{"compound": "Cl2 on the clean TiN(111) surface, Ti-terminated", "system": "coverage 1.08 per nm², reacted: split into 2 × Cl (on Ti), 1 Cl-Cl bond opened", "method": "r2SCAN+rVV10", "remark": "the slab's magnetism is unchecked; the slab's magnetism is probably much exaggerated", "QTAIM net charge on the adsorbate's original atoms [e]": -1.59, "adsorption-induced work function change [eV]": -0.19, "magnitude of the net Hirshfeld spin moment on the adsorbate [μ_B]": 0.18}